Calculated properties

crystal & system & theory & remark & A$_{iso}$(²⁹Si) [MHz] & anisotropic part b of the silicon-29 hyperfine interaction (where A∥ = a + 2b) [MHz] \\
\hline
Si (silicon) & silicon vacancy (V$_{Si}$), charge +1, spin 1/2, about D2d symmetry, nucleus: Si with 4 Si at 2.35 to 2.39 Å, 3.9 Å from the atom with the most spin, mean of 8 alike & r2SCAN on HSE06 geometries & the ground state is unsure; may not be the lowest state of this charge; not fully relaxed; not the lowest state that a search found; the isotropic part lacks core polarization & -10.3 & -2.07 \\